{"formula": "tetragonal ordered Sr₀.₈Ca₀.₂S", "sg": "I4/mmm", "case": "(100)-oriented surface, 4.2 Å thin film", "xc": "GGA-PBEsol", "electron affinity [eV]": 1.91}